When tetragonal SrRuO3 (SRO) (I4/mcm) (+1.5% uniaxial deformation along [100]) is calculated with DFT-PBE, the density of states within about 0.2 eV of the Fermi level is 0.475 states/eV per atom, the spin polarisation near the Fermi level is -27.46 % and the largest spin moment on one atom is 1.224 μB. Experiment gives unstrained SrRuO3 (perovskite, Pnma) an ordered moment of 1.4 μB (for Ru, neutron diffraction).
We ran MACE-MPA-0 (machine-learned potential) on rhombohedral Zr4C3N (R-3m) and found that its volume is 12.9 Å³/atom.
We ran SevenNet-0+D3(BJ) (machine-learned potential) on trigonal ScInGa2O6 (P-3m1) and found that its formation energy is -2.32 eV/atom.
When Ni2Ga3 (P-3m1) is calculated with DFT-r2SCAN, the density of states within about 0.2 eV of the Fermi level is 0.260 states/eV per atom.
We ran DFT-PBEsol on tetragonal SrAgSF (P4/nmm) (-3.6% uniaxial deformation along [001]) (remark: doubtful) and found that its static dielectric constant is 17.1.
When monoclinic SiGe2N4 (P21/m) is calculated with DFT (LDA), the volume is 11.6 Å³/atom.
When hexagonal Cu2PN2Br (P-6m2) is calculated with SevenNet-l3i5 (machine-learned potential) (remark: doubtful: it relaxed to a cell whose proportions differ from the given one's by over 8%), the lowest optical phonon at the zone centre (negative if imaginary) is -450.6 cm⁻¹.
When orthorhombic Co2SbVO6 (Cmcm) is calculated with DFT-r2SCAN, the net magnetic moment is 0.00 μB/atom.